Formula & Symmetry & Theory & V/N [Å3/atom] \\
\hline
monoclinic Na$_2$HOCl & P2$_1$/m & DFT (LDA) & 14.0 \\